Simulation summary

wurtzite Al$_{0.67}$Sc$_{0.33}$N with 2.08% Hf on the cation sublattice and 2.08% C on the anion sublattice, 0 GPa, Al$_{31}$Sc$_{16}$HfCN$_{47}$ quasirandom supercell, single configuration
functional: r2SCAN+rVV10
V/N$_{cation}$: 23.20 Å³
c/a: 1.513
mean internal coordinate u: 0.3992

the gas-phase dissociative ionization e⁻ + Ru(N2) → Ru⁺ + N2 + 2 e⁻
functional: CCSD(T)//ωB97X-D3(BJ)
remark: not checked against measurements; a large triples correction; an atom's spin-orbit lowering may be too small
0 K thermochemical limit for the reaction: 7.67 eV

amorphous SiO2 with 4.1 OH per nm², C atom (in C2H4O; bonded to 3 H and C) of reacted MeCHO (inserted into a surface Si-O bond), coverage 0.69 per nm²
functional: PBEsol ΔSCF on r2SCAN+rVV10 geometries
remark: its lab check passed, but had no case like this; one small patch, and a learned potential made the glass; the surface is metastable, as it has a lower form; other products may be lower
BE(C 1s) relative to E$_{vac}$ of the surface prior to adsorption (single-line experimental calibration): 290.43 eV

three-step thermal ALD of CoAl with Co2(CO)8, AlCl3 and H2 pulses, in that order, on CoAl(110) with mixed Al–Co termination, doses: 10 Pa for 2 s then 100 Pa for 10 s then 100 Pa for 10 s, with 5 s purges
functional: a mean-field microkinetic model on r2SCAN+rVV10//rev-vdW-DF2 (worse than guessing on published processes)
remark: this model missed its lab check; growth from the precursor alone may be false; the model has no sink for the precursor's carbon, so any that stays limits growth; the slab's lower magnetic state isn't used; unlimited, CVD-like growth from an endless supply of gas, off the film's composition, with solid Al2O3 favoured; not yet steady
net per-cycle Al growth at 100 °C: 0.00 atoms/nm²
net per-cycle Co growth at 100 °C: 0.27 atoms/nm²

non-crystalline Si$_3$N$_4$ with surface concentrations [NH$_2$] = 4.3 nm⁻² and [NH] = 4.3 nm⁻², etch step (*N)3Si(NH2) + H2O(g) → (*N)2Si(NH2)(OH) + *NH (H2O breaking the Si-N back bond), initial d(Si-N) = 1.73, 1.73, 1.79, 1.79 Å at the reacting Si, 1.79 Å bond broken, cell area 1.16 nm²
functional: RPBE//r2SCAN+rVV10
remark: r2SCAN+rVV10 missed its lab check on barriers; its edge-sharing tetrahedra may be unusually reactive; one patch of a glass that a learned potential made; one site of one small amorphous model; the surface is metastable, as it has a lower form
energy barrier from the adsorbed reactants to the transition state: 1.07 eV
E$_{TS}$ (relative to separated reactants): 0.85 eV
E$_a$ (reverse): 1.81 eV

the gas-phase dissociative ionization e⁻ + TaCl4(OEt) → TaCl4 + OEt⁺ (rearranged) + 2 e⁻
functional: B2GP-PLYP-D3(BJ)//ωB97X-D3(BJ)
remark: not checked against measurements
0 K thermochemical limit for the reaction: 10.58 eV

CH$_3$C(C)CH$_2$_ad → CH$_3$C(C)CH_ad + H_ad on Al-terminated γ-TiAl (110)
functional: harmonic transition-state theory on r2SCAN+rVV10//rev-vdW-DF2
remark: the same calculation in rev-vdW-DF2 missed its lab check on barriers; the slab's lower magnetic state isn't used
log10 of the rate constant of the forward reaction in s⁻¹ at 200 °C: 6.8
log10 of the rate constant of the forward reaction in s⁻¹ at 300 °C: 7.9
log10 of the rate constant of the forward reaction in s⁻¹ at 400 °C: 8.6
log10 of the site-normalized backward rate constant in s⁻¹ at unit coverages, 300 °C: 3.1

gaseous SnMe3(OMe), name: methoxotrimethyltin
functional: binary-encounter-Bethe (BEB) theory on Hartree-Fock orbitals with an ωB97M-V threshold
remark: not checked against measurements
σ$_{max}$ (total electron-impact ionization): 16.9 Å²
electron energy at the ionization cross section maximum: 74 eV

two-atom system of uncharged Be and W in free space, lowest state found, head-on (180° c.m. scattering), c.m. energies
functional: scalar-relativistic r2SCAN
remark: not checked against measurements
minimum internuclear distance at a collision energy of 300 eV: 0.579 Å
minimum internuclear distance at a collision energy of 1000 eV: 0.3863 Å
minimum internuclear distance at a collision energy of 3000 eV: 0.2472 Å

wurtzite-type Al$_{0.67}$Sc$_{0.33}$N with lanthanum substituted on 16.7% of the cation sites, zero external stress, single Al$_{24}$Sc$_{16}$La$_8$N$_{48}$ SQS cell, concerted ferroelectric switching via layered hexagonal geometry
functional: DFT-LDA
remark: not checked against measurements
ferroelectric switching energy barrier: 112.9 meV per formula unit
energy difference between the reversed and initial states at fixed dopant positions: 2.5 meV per formula unit
P$_s$ = ΔP/2 along the c axis: 95.2 μC/cm²

gas-phase dissociative electron attachment e⁻ + CH2=CMeCOOMe → CH3OCO + CH3CCH2⁻, parent molecule: methyl methacrylate
functional: B2GP-PLYP-D3(BJ)//ωB97X-D3(BJ)
remark: not checked against measurements
0 K thermochemical limit for the reaction: 3.73 eV

gaseous InF2(NH2)⁺, doublet, cation of: amidodifluoroindium
functional: ωB97X-D3(BJ)
vibrational zero-point energy: 0.748 eV
lowest harmonic frequency: 88 cm^-1
highest harmonic frequency ω$_{max}$: 3532 cm^-1

amorphous In-Ga-Zn-O (In:Ga:Zn = 10:1:1), O atom (neighbours Zn at 1.98 Å (which has 5 O), In at 2.19 Å (5 O), In at 2.24 Å (6 O), In at 2.37 Å (6 O); 2.38 Å from the defect) at an O vacancy (charge +2; the missing O was bonded to 2 In and 1 Zn; nearest metals In at 2.1 Å, Zn at 2.2 Å, In at 2.6 Å, In at 3.3 Å and In at 3.4 Å), 1 eV broadening, energies calibrated against the measured ZnO peak
functional: r2SCAN with a full core hole
remark: not checked against measurements; a learned potential made the glass
oxygen K-edge photoabsorption cross section at peak 1 of 3: 0.96 Mb
O K-edge absorption cross section at the 2nd of 3 peaks: 0.84 Mb
peak absorption cross section σ$_{peak}$ at the oxygen K edge (3rd peak out of 3): 0.47 Mb

monoclinic zirconia (No. 14), substitutional Mn impurity at the Zr site ($\mathrm{Mn_{Zr}}$), each chemical potential set to the energy per atom of the pure element
functional: hybrid DFT (HSE06)
remark: a hybrid suits this metal reservoir poorly; not checked against measurements
ΔE$_f$(q = -2) with the Fermi energy at the VBM: 11.31 eV

interstitial H in amorphous In-Ga-Zn-O with an In:Ga:Zn atomic ratio of 2:1:3, sample #6, 162 atoms
functional: HSE06 (relaxed in HSE06) + transition-state theory with r2SCAN prefactors
remark: a learned potential made the glass; the activation energy is too high, to judge by measurements
Arrhenius activation energy of the defect diffusivity (q = +1, 100–400 °C): 1.42 eV
common logarithm of the pre-exponential diffusion constant D₀ in cm² s⁻¹, charge state +1, 100 to 400 °C: -1.0

c-silicon, substitutional S impurity ($\mathrm{S_{Si}}$), most stable configuration of each charge state
functional: hybrid DFT (HSE06)
ΔE$_f$ (q = 0) at a hydrostatic volume change ΔV/V$_0$ = -1.5%: -15 meV
ΔE$_f$ (q = 0) at a hydrostatic volume change ΔV/V$_0$ = +1.5%: 10 meV
formation energy at -2% (001) biaxial strain relative to the unstrained crystal, q = 0: -90 meV
formation energy at +2% (001) biaxial strain relative to the unstrained crystal, q = 0: -47 meV
change in defect formation energy at -1% strain under uniaxial stress along [110], charge state 0: -20 meV
change in defect formation energy at +1% strain under uniaxial stress along [110], charge state 0: -16 meV

a-In-Zn-O (cation ratio In:Zn = 1:1), O atom (bonded to 1 In and 3 Zn at 1.90 to 2.27 Å), sample 1, generated by quenching, no defect introduced
functional: r2SCAN with semicore states
remark: such values missed their lab check; a learned potential made the glass
¹⁷O quadrupole coupling constant (C_Q): 3.59 MHz

interstitial oxygen in an m-HfO$_2$(001) stack contacted on both sides by Ti$_3$AlC(001) electrodes, N = 7.5×10¹³ cm⁻², 1.9 Å from the electrode's outermost plane at interface 1
functional: LAK
remark: one site in one model
ΔN$_{Bader}$ of the electrode due to the defect (positive for electrons gained): -0.87
net Bader charge of the O atom: -1.53 e

O-site Cl in amorphous In-Zn mixed oxide ([In]:[Zn] = 2:1), charge -1, as a chloride ion, with two electrons trapped near it, with Cl bonded to Zn at 2.35 Å, In at 2.47 Å, In at 2.82 Å
functional: DFT (r2SCAN)
remark: a learned potential made the glass; in a larger cell the conduction band may take its electrons
highest harmonic wavenumber of the defect with the host atoms frozen: 264 cm^-1
AIM charge q(Cl) of that atom: -0.66 e

SiO$_2$/Si(001) system with nitrogen incorporation, Si atom (bonded to 1 F at 1.58 Å and 3 O at 1.61 Å; bonded to the added F; 5.7 Å into the amorphous SiO2 from the interface) at a Si dangling bond (backed by three O) with added F (charge 0; 5.6 Å into the amorphous SiO2 from the interface) in a stack
functional: HSE06 ΔSCF
remark: atoms' shifts narrowly missed their lab check; one small model of the interface; the frozen core made Si's shifts 12% too large in test molecules
Si 2p core-level shift (CLS) referenced to the same atom in the defect-free cell: 1.03 eV

amorphous HfO2 with 6.7 OH per nm², full inhibitor layer of 1,2,4-triazole (bound by triazole + OH* → C2H2N3* + H2O), 1.19 nm² cell, 4.2 molecules per nm²
functional: HSE06-D3(BJ)//r2SCAN+rVV10
remark: r2SCAN+rVV10 missed its lab check on layers' densities and losses; one patch of a glass that a learned potential made
mean ΔE$_r$ per molecule: -0.42 eV
ΔE$_r$ of re-attaching the weakest-held molecule: -0.19 eV

pentatitanium trisilicide (No. 193), substitutional Na impurity at the Ti site ($\mathrm{Na_{Ti}}$), lowest-energy inequivalent site
functional: DFT (r2SCAN)
local magnetic moment on Na: 0.0 μB
trace of the relaxation volume tensor: 6.9 Å³
shortest Na-Si interatomic distance: 2.62 Å
shortest Na-Ti interatomic distance: 3.11 Å

pristine W(110), Mo(CO)6 adsorbed on a full inhibitor layer of (dimethylamino)trimethylsilane (bound by SiMe3(NMe2) → SiC5H14N* + ½ H2; 2.0 per nm²), less one molecule per cell,, surface cell area 1.48 nm²
functional: transition-state theory on rev-vdW-DF2//r2SCAN+rVV10
remark: not checked against measurements; with estimated vibrations
lg(k$_{des}$/s⁻¹), molecular desorption, T = 150 °C: 12.6

rhodium silicide (No. 62), off-center N on Si's site
functional: DFT (r2SCAN)
remark: not checked against measurements
formation energy above that of the most favorable N site, at the Rh-rich extreme where the formation energy of a native defect falls to zero: 0.00 eV
formation energy above that of the most favorable N site, at the Si-rich extreme where the formation energy of a native defect falls to zero: 4.07 eV
defect formation energy relative to the lowest-energy N site, with chemical potentials halfway between their extremes: 0.96 eV